r²SCAN gives W18O53(O2) (space group P-1) a crystallographic density Dx of 6.89 g/cm³, a ΔE vs. competing phases of 31 meV atom⁻¹ and an E_coh per atom of 6.36 eV per atom.
r²SCAN predicts that Cr2(TeO3)3 (space group P63/m, no. 176) has a volume of 19.2 Å^3/atom.
r²SCAN predicts that the (100) surface of Rh5Si4 (space group P21/m, no. 11) has a specific surface energy of 1.77 J/m2.
r²SCAN predicts that the (10-10) surface of ordered Ta0.5Nb0.5C (space group P63/mmc, no. 194) has a specific surface energy of 2.21 J/m2.
r²SCAN gives the (001) surface of Cs30CdGe32 (space group P2, no. 3) a specific surface energy of 0.33 J/m2.
r²SCAN predicts that NbGaAl2 (space group I4/mmm, no. 139) has an E_f of -0.46 eV per atom.
r²SCAN predicts that the (011) surface of In8Ge7O24(CO4) (space group Pm, no. 6) has a specific surface energy of 1.12 J/m2.
r²SCAN predicts that calcium nitride (Ca3N2) (space group C2/m, no. 12) has a crystallographic density Dx of 2.93 g/cm³, a ΔE vs. competing phases of 90 meV atom⁻¹ and an E_coh per atom of 4.03 eV per atom. In the lab, Ca3N2 (β, pseudohexagonal) shows a density of 2.67 g/cm³ (theoretical density).
r2SCAN+rVV10 predicts that AgTaF8 (space group Cmmm) has a volume of 13.0 Å^3/atom.
r²SCAN predicts that Zn3Ga10GeAs14 (space group C2, no. 5) has an elastic shear modulus of 35 GPa and an E-modulus of 91 GPa.
r2SCAN, with faces that a learned potential relaxed and DFT didn't predicts that V5As4 (space group I4/m, no. 87) has a formation energy of a 5 nm nanoparticle from MLIP-relaxed slabs (no DFT relaxation) of -0.416 eV per atom.
HSE06 predicts that Rb2VSe3 (space group C2/m, no. 12) has a calculated Eg (direct) of 2.27 eV and a calculated SOC-corrected band gap of 2.24 eV.
optB88-vdW gives TaNi2Te2 (space group Pnma, no. 62) an E_f of -0.34 eV per atom.
r2SCAN+rVV10 gives cinnabar-type mercury selenide (space group P3121, no. 152) a calculated Eg (direct) of 1.08 eV. In experiments on HgSe (F-43m), the band gap is 0.0 eV (zero-gap material).
r2SCAN+rVV10 predicts that B9C2N9 (space group R3m, no. 160) has a calculated band gap of 1.96 eV.
r2SCANh gives ordered Hg0.75Cd0.25S (space group I-42m, no. 121) a net spin moment of 0.00 μB per atom.
HSE06 with spin-orbit coupling where it matters, averaged at 300 K, over all directions predicts that ordered BeSe0.5S0.5 (space group Pmn21, no. 31) has an average hole effective mass (HSE06) of 0.51 mₑ.
HSE06 gives Rb2SiBr4 (space group P21/m, no. 11) a calculated Eg (direct) of 4.12 eV and a calculated SOC-corrected band gap of 4.04 eV.
r²SCAN gives the (010) surface of Ta3VNi2 (space group Fmm2) a specific surface energy of 2.69 J/m2.
HSE06 gives CuScSi2O6 (space group C2/c, no. 15) a volume of 11.4 Å^3/atom.
band alignment in G0W0 (on r2SCAN's bands) predicts that the (100) surface of InO(NO3) (space group P21/c, no. 14) has a G0W0 ionization potential of 9.82 eV and an E_vac − E_CBM (G0W0, most stable face) of 4.98 eV.
r2SCAN+U predicts that Ni7Al2O10 (space group P-1) has a net spin moment of 0.32 μB per atom.
r²SCAN predicts that the (10-11) surface of ZrSn2 (space group P6222, no. 180) has a specific surface energy of 1.09 J/m2.
r2SCAN+U+rVV10 predicts that Co4(HPO2Cl)(H2PO2)3Cl4·4H2O (space group P1) has an exfoliation energy of 11.2 meV Å⁻².
DD-RSH-CAM with spin-orbit coupling gives Zn2AlSbSe2 (space group Imm2, no. 44) a calculated DD-RSH-CAM direct–fundamental gap difference Eg,dir − Eg of 0.00 eV.
r2SCAN+rVV10 predicts that CuNb4Se8 (space group C2/m) has an E_f of -0.92 eV per atom.
r²SCAN gives W4BeB4 (space group Amm2, no. 38) an E_f of -0.36 eV per atom.
r²SCAN predicts that Ni5ZnTe2 (space group I4/mmm, no. 139) has an E_f of -0.18 eV per atom.
r2SCAN+rVV10 predicts that tin (Sn) (space group Pm-3m, no. 221) has a calculated band gap of 0.00 eV. As measured, Sn (α (gray tin)) has a band gap of 0.0 eV.
r²SCAN predicts that the (0001) surface of CoAlO3 (space group P63/mmc, no. 194) (without spin polarization) has a specific surface energy of 1.93 J/m2.
r²SCAN predicts that Ra3H (space group P6322) has a largest atomic magnetic moment of 0.05 μB, a saturation magnetic polarisation Js of 0.05 T and an unsigned degree of spin polarisation at EF of 0.00 %.
HSE06 predicts that GaCrMo2O8 (space group Immm, no. 71) has a calculated Eg (direct) of 2.09 eV, a crystallographic density Dx of 5.92 g/cm³ and a ΔE vs. competing phases of 48 meV atom⁻¹.